Simulation summary

formula & space group & observed & method & DMC atomization energy per atom [eV per atom] \\
\hline
Rb6BaI8 & Fm-3m, #225 & - & diffusion Monte Carlo on cohesion (with LDA's fixed nodes) & 2.99 \\
rock-salt CaS & Fm-3m & cohesive energy 4.85 eV per atom (rock-salt) & diffusion Monte Carlo on cohesion (with LDA's fixed nodes) & 4.84 \\
barium zirconium borate & R-3, #148 & - & diffusion Monte Carlo on cohesion (with LDA's fixed nodes) & 6.86 \\
Sr2SbI & R-3m, #166 & - & diffusion Monte Carlo on cohesion (with LDA's fixed nodes) & 3.41 \\
barium diiodide & P42/mnm, #136 & BaI2 (Pnma): cohesive energy 244.8 kcal/mol (298 K) & diffusion Monte Carlo on cohesion (with LDA's fixed nodes) & 3.62 \\
Sc3ZrO5N & I212121, #24 & - & diffusion Monte Carlo on cohesion (with LDA's fixed nodes) & 7.15 \\
CF-type calcium monoaluminate & - & - & diffusion Monte Carlo on cohesion (with LDA's fixed nodes) & 6.20 \\
Se4Br2 & C2 & - & diffusion Monte Carlo on cohesion (with LDA's fixed nodes) & 2.10 \\
double perovskite Ba2CaMoO6 & - & - & diffusion Monte Carlo on cohesion (with LDA's fixed nodes) & 5.58 \\
MgB2C6 & P21/c, #14 & - & diffusion Monte Carlo on cohesion (with LDA's fixed nodes) & 6.59 \\
γ-trisilicon tetranitride & - & Si3N4 (hexagonal): cohesive energy 5.93 eV per atom (atomization energy from thermochemical data at 298 K) & diffusion Monte Carlo on cohesion (with LDA's fixed nodes) & 5.90 \\
SrScSiBO6 & P21/c & - & diffusion Monte Carlo on cohesion (with LDA's fixed nodes) & 6.54 \\
AlBO3 & Pbcn & - & diffusion Monte Carlo on cohesion (with LDA's fixed nodes) & 6.56 \\
tellurium(IV) oxide & Pbcn, #60 & TeO2 (P41212): cohesive energy 241.8 kcal/mol & diffusion Monte Carlo on cohesion (with LDA's fixed nodes) & 3.45 \\
rhombohedral tetraaluminium tricarbide & R-3m, #166 & - & diffusion Monte Carlo on cohesion (with LDA's fixed nodes) & 5.52 \\
NaC4O3N2H4Br & C2/c & - & diffusion Monte Carlo on cohesion (with LDA's fixed nodes) & 4.79 \\
anti-PbCl2-type dicesium selenide & - & Cs2Se (phase not stated): cohesive energy 2.85 eV per atom (heats of formation) & diffusion Monte Carlo on cohesion (with LDA's fixed nodes) & 2.72 \\
Mg3TeO6 & R3 & - & diffusion Monte Carlo on cohesion (with LDA's fixed nodes) & 4.59 \\
MgTeO4 & P21/c, #14 & - & diffusion Monte Carlo on cohesion (with LDA's fixed nodes) & 4.10 \\
CuAl2PN4 & I-42m, #121 & - & diffusion Monte Carlo on cohesion (with LDA's fixed nodes) & 5.07 \\
Sr8ON4 & F-43m, #216 & - & diffusion Monte Carlo on cohesion (with LDA's fixed nodes) & 3.61 \\
triberyllium dinitride & Ia-3, #206 & - & diffusion Monte Carlo on cohesion (with LDA's fixed nodes) & 5.19 \\
silicon(IV) oxide & P3121, #152 & cohesive energy 6.41 eV per atom (α-quartz) & diffusion Monte Carlo on cohesion (with LDA's fixed nodes) & 6.55 \\
B2As & Fddd & - & diffusion Monte Carlo on cohesion (with LDA's fixed nodes) & 5.14 \\
cubic barium zirconium oxide & Pm-3m, #221 & - & diffusion Monte Carlo on cohesion (with LDA's fixed nodes) & 6.87 \\
chlorine(V) fluoride & Cmc21, #36 & - & diffusion Monte Carlo on cohesion (with LDA's fixed nodes) & 1.31 \\
potassium cyanide & Pmmn, #59 & - & diffusion Monte Carlo on cohesion (with LDA's fixed nodes) & 4.82 \\
chalcopyrite magnesium silicon arsenide & I-42d, #122 & - & diffusion Monte Carlo on cohesion (with LDA's fixed nodes) & 3.40 \\
SbO(AsO4) & P212121, #19 & - & diffusion Monte Carlo on cohesion (with LDA's fixed nodes) & 4.28 \\
Na6BaI8 & Fm-3m & - & diffusion Monte Carlo on cohesion (with LDA's fixed nodes) & 2.93 \\
B3 beryllium telluride & - & cohesive energy 661 kJ/mol (heats of formation) & diffusion Monte Carlo on cohesion (with LDA's fixed nodes) & 3.39 \\
(ClOF3)(ClF3) & P212121, #19 & - & diffusion Monte Carlo on cohesion (with LDA's fixed nodes) & 1.52 \\